| Compound | Space group | Method | Formation energy per atom [eV atom⁻¹] |
|---|---|---|---|
| trigonal LaTiTaO<sub>6</sub> | P-31c | DFT (PBEsol) | -3.2 |